| Compound | Space group | Method | ΔHf [eV per atom] |
|---|---|---|---|
| rhombohedral tungsten diboride | R-3m | WC | -0.4 |